Simulation summary

Q: What does r2SCAN+rVV10 give for octafluorocyclobutane adsorbed on bare NiAl(110) (molecularly adsorbed at 1.08 per nm²)?
A: The shortest nonbonded distance from adsorbate F to surface Ni is 3.36 Å.